Calculated properties

The reaction MoO2Cl2 → MoO2Cl* + Cl* on bare cubic TaN(100), distorted (1.54 nm² cell) was studied in RPBE//r2SCAN+rVV10 (remark: r2SCAN+rVV10 missed its lab check on barriers; a higher saddle may lie on the way; a structure isn't fully relaxed; its electronic state is in doubt; the ideal slab's distortion is peculiar to this cell; the saddle may be that of another motion), where its activation barrier from the adsorbed state equals 0.90 eV and its transition-state energy relative to the separated reactants equals -3.13 eV. Within RPBE//r2SCAN+rVV10, the etch step (*O)SiF3 + H2(g) → *OH + SiHF3(g) (H2 breaking the last Si-O back bond; once the site has reacted with 1 HF) on α-quartz SiO2(0001) with 9.7 geminal silanols per nm² (1.44 nm² cell) (remark: r2SCAN+rVV10 missed its lab check on barriers) is found to have an activation energy from the adsorbed state of 2.31 eV, a transition-state energy relative to the separated reactants of 2.32 eV and an energy barrier for the back reaction from the adsorbed product complex of 1.99 eV. The reaction Ge-H* + TiCl4 → Ge-TiCl3* + HCl (ligand exchange on a hydrogen-ended surface) on H-terminated Ge(100)-(2×1) with one H per dimer atom (1.28 nm² cell) was studied in HSE06-D3(BJ)//r2SCAN+rVV10 with a ωB97M-V cluster correction (remark: not checked against measurements), where its activation energy from the adsorbed state equals 1.50 eV, its transition-state energy relative to the separated reactants equals 0.91 eV, its reverse barrier height with respect to the products in their adsorbed state equals 0.56 eV and its energetic span δE, max(Ej − Ei) with state j after state i, desorption included equals 1.50 eV. Within RPBE//r2SCAN+rVV10, the reaction SiHCl(g) + H* → SiH2Cl* (insertion in a surface bond) at a surface Si atom on (2×1) phase of H-covered Si(001) (2.36 nm² cell) (remark: not checked against measurements) is found to have an activation energy from the adsorbed state of 0.00 eV, a transition-state energy relative to the separated reactants of -0.11 eV and a ΔE‡_rev of 1.75 eV. The reaction C4H12NOSi* + H* → C4H13NOSi at a full inhibitor layer of bis(dimethylamino)dimethylsilane (bound by SiMe2(NMe2)2 + H* → SiC4H12N* + C2H7N; 2.0 per nm²) on OH- and NH-terminated β-Si3N4(0001) (6.0 OH/nm², 6.0 NH/nm²) (1.50 nm² cell) was studied in r2SCAN+rVV10 (remark: this method missed its lab check on layers' densities and losses; the products lie above the transition state; the slab has a lower form), where its activation barrier equals 2.65 eV. Within rev-vdW-DF2//r2SCAN+rVV10, the reaction SiHCl3(g) → SiHCl2* + Cl* (dissociative adsorption) at two neighbouring rebonded atoms at a step's foot (bare Ge and bare Ge) on Si(001)-(2×1):H surface with SB steps of the rebonded type, bare only at the reaction site (4.73 nm² cell) (remark: r2SCAN+rVV10 missed its lab check on barriers) is found to have an activation energy from the adsorbed state of 0.10 eV, a transition-state energy relative to the separated reactants of -0.32 eV, a ΔE‡_rev of 1.44 eV and a max(Ej − Ei) over all states i and later states j of the reaction path of 0.10 eV. The reaction GaCl3(g) + H* → GaCl2* + HCl(g) (exchange with a surface group; the molecule's Cl atom bonds to the surface group's H atom, and the rest of the molecule stays on the surface) at a surface Al atom on AlN(0001) surface with hydrogen adatoms (H on three top atoms in four, 1.00 nm² cell) was studied in RPBE//r2SCAN+rVV10 (remark: not checked against measurements), where its activation energy from the adsorbed state equals 1.57 eV and its transition-state energy relative to the separated reactants equals 0.53 eV.